At the HSE06 on r²SCAN geometries level, an In atom (neighbours O at 2.05, 2.06, 2.12, 2.19 and 2.32 Å; nearest metal Ga at 3.19 Å; 4.32 Å from the defect) at an O vacancy (charge +1; the missing O was bonded to 1 In and 2 Ga; nearest metals In at 1.8 Å, Ga at 1.8 Å, Ga at 2.8 Å, Ga at 3.2 Å and Zn at 3.6 Å) in amorphous InGaZnO4 with a low mass density of 4.75 g cm⁻³ (remark: not checked against measurements; a learned potential made the glass; this method's Ga and In couplings were 30 to 70% too small in two measured radicals; the isotropic part lacks core polarization; this form is never the stable one in HSE06) shows an isotropic part of the ¹¹⁵In hyperfine tensor of 92.0 MHz, a principal value of A(¹¹⁵In) with the smallest magnitude of 89.0 MHz, a principal hyperfine parameter Aii of ¹¹⁵In (second largest in magnitude) of 89.0 MHz and a ¹¹⁵In hyperfine interaction along the principal axis of strongest coupling of 98.0 MHz.